At the transition-state theory on r2SCAN+rVV10 level, the reaction Ru(dmbd)(CO)3 → RuC9H10O3(NH2)* (in which the surface's Si-N bond parts, with what it took from the surface in brackets; Ru(dmbd)(CO)3 = tricarbonyl(2,3-dimethylbutadiene)ruthenium) at a full inhibitor layer of acetic acid (bound by AcOH + NH2* → C2H3O2* + NH3; 4.3 per nm²) on amorphous Si3N4 with 4.3 NH2 and 4.3 NH per nm² (1.16 nm² cell, gas at 10 Pa) (remark: not checked against measurements; its edge-sharing tetrahedra may be unusually reactive; one patch of a glass that a learned potential made; the slab has a lower form; with estimated vibrations) shows a log10(net TOF / s⁻¹) at 150 °C, without competing reactions of -15.6, a log10(net TOF / s⁻¹) at 250 °C, without competing reactions of -13.3 and a log10(net TOF / s⁻¹) at 350 °C, without competing reactions of -12.0.
At the r2SCAN+rVV10 level, HfCl4 adsorbed on a full inhibitor layer of (dimethylamino)trimethylsilane (bound by SiMe3(NMe2) + H* → SiC3H9* + C2H7N; 2.8 per nm²) on amorphous SiO2 with 4.1 OH per nm² (1.45 nm² cell) (remark: one patch of a glass that a learned potential made; the slab has a lower form) shows a smallest separation between an Hf atom of the molecule and an C atom of an inhibitor of 2.93 Å, a precursor Hf height above the top non-hydrogen atom of the undisturbed layer of 0.3 Å and a total Bader charge of the adsorbed molecule of -0.02 e.
At the transition-state theory on r2SCAN+rVV10 level, the reaction OH* + Hacac → acac* + H2O (Hacac = acetylacetone (enol)) on a-HfO2 with a surface OH coverage of 6.7 per nm² (1.19 nm² cell, gas at 10 Pa) (remark: not checked against measurements; one patch of a glass that a learned potential made) shows an E_a,des of the gaseous product at 250 °C (Arrhenius) of 0.63 eV, a log10 A (s⁻¹) for desorption of the gaseous product at 250 °C of 16.3 and a log10 of the first-order rate constant for desorption of the gaseous product in s⁻¹ at 250 °C of 10.2.
At the r2SCAN level, a Si dangling bond (backed by three N) near the interface of Si3N4 on the polar faces of GaN (1.0 Å into the amorphous Si3N4 from interface 2, the N face, (000-1), of GaN against Si3N4, total charge 0, reaction: Si• + HF → Si-F + H) (remark: one path at one site in one model; the released atom ends up bonded, not free; not checked against measurements) shows a barrier for the forward reaction of 0.27 eV.
According to r2SCAN, an O atom (bonded to 3 Ga and 1 Zn; 2.78 Å from the defect) at an O vacancy (charge +2; the missing O was bonded to 3 Ga; nearest metals Ga at 2.0 Å, Ga at 2.1 Å, Ga at 2.2 Å, Zn at 2.7 Å and Zn at 3.1 Å) in a-InGaZnO (In:Ga:Zn = 1:2:1) (remark: such values missed their lab check; a learned potential made the glass) has a ¹⁷O quadrupolar coupling constant C_Q of 2.18 MHz and an EFG asymmetry parameter η of 0.41.
At the PBE0-D3(BJ)//ωB97X-D3(BJ) level, the ligand-exchange pathway from HfF4 + Zn(C2H5)2 to Hf(C2H5)F3 + Zn(C2H5)F in the gas phase (remark: not checked against measurements) shows an enthalpy change from reactants to products at 298 K of 96.5 kJ mol⁻¹.
According to LAK on r2SCAN geometries, an O atom (bonded to 2 In and 2 Zn; 2.83 Å from the defect) at an O vacancy holding two H (charge 0; as two H on metals; the missing O was bonded to 1 In, 1 Ga and 2 Zn; nearest metals Zn at 2.0 Å, Zn at 2.0 Å, Ga at 2.5 Å, In at 2.8 Å and Zn at 3.1 Å) in a-InGaZnO (In:Ga:Zn = 2:1:2) (remark: such values missed their lab check; a learned potential made the glass; includes a lasting rearrangement of the glass) has a ¹⁷O quadrupolar coupling constant C_Q of -2.42 MHz.
According to optB88-vdW//rev-vdW-DF2, Hacac* on Pt(111) (Hacac: acetylacetone (enol)) (remark: the same calculation in rev-vdW-DF2 missed its lab check) has a ΔE_ads (negative for stable adsorption) of -1.22 eV and a formation energy relative to CH4(g), H2O(g) and H2(g) of 4.01 eV.
According to RPBE//rev-vdW-DF2, RuF5* + Al* -> RuF4* + AlF* on Ru (0001) (remark: this method puts whole depositions too far uphill) has an energy change of the surface reaction, each species adsorbed on its own of -2.16 eV.
According to LAK, Ba3Rh4Ge16 (I4/mmm) (r2SCAN structure) has a v_F (Fermi-surface average) of 4.42 ×10⁵ m/s.
According to rev-vdW-DF2, the band of the antisymmetric Ge-H stretch of GeH3 bonded to Si (one mode per cell) at the reacting site after the step GeH4(g) → GeH3* + H* (at the two atoms of one dimer (bare Si and bare Si)) on clean Si0.25Ge0.75(001)-2×1 (2.5 nm² cell) (remark: the product may have lower forms) has an average interatomic distance in the bonds that stretch of 1.542 Å.
At the RPBE + harmonic transition-state theory on rescaled rev-vdW-DF2 geometries and vibrations level, migration of the H atom deeper into Mo at its (110) surface (1.8 H atoms/nm², from its most stable site up to 2.15 Å deep to that 2.15 to 4.3 Å deep, no tunneling) shows a base-10 logarithm of the rate constant in s⁻¹ at 200 °C of 10.8, a base-10 logarithm of the rate constant in s⁻¹ at 300 °C of 11.2 and a base-10 logarithm of the rate constant in s⁻¹ at 400 °C of 11.5.
According to LAK on r2SCAN geometries, an In atom (bonded to 5 O; 3.85 Å from the defect) at interstitial H (charge +1; as a hydroxyl; nearest metals In at 2.6 Å, In at 2.7 Å, In at 2.8 Å, Ga at 3.0 Å and In at 3.2 Å) in a-InGaZnO (In:Ga:Zn = 10:1:1) (remark: such values missed their lab check, which had only other elements; a learned potential made the glass; the sign means little, as η is near 1) has a quadrupole coupling constant C_Q of ¹¹⁵In of 313 MHz.
According to HSE06, H_i–In_Ge in Ge-I (at the measured lattice, charge 0, Cs symmetry, local vibrational mode: the highest of 3, mainly a stretch of Ge-H) (remark: the cell may be too small; rough, as the stretch pulls hard on its neighbours) has a harmonic wavenumber for a supercell of 64 lattice sites with single-k-point sampling of 2063 cm⁻¹.
According to B2GP-PLYP-D3(BJ)//ωB97X-D3(BJ), the gas-phase dissociative electron attachment e⁻ + GaMe2(OEt) → GaMe2 + OEt⁻ (remark: not checked against measurements) has a thermochemical threshold E_th(0 K) of 2.52 eV.
According to RPBE//rev-vdW-DF2, CHOH* dissociation to HCO* + H* at the (110) surface of tungsten (remark: not checked against measurements) has an energy change of the surface reaction, each species adsorbed on its own of -1.45 eV.